Computed values

hydrogen impurity at the Σ5 (310)[001] symmetric tilt boundary in fcc iridium, 1.07 solute atoms per nm² by r2SCAN (remark: this method missed its lab check) → energy change on moving the solute from its most stable bulk Ir site to the most stable segregation site (negative if bound) -0.82 eV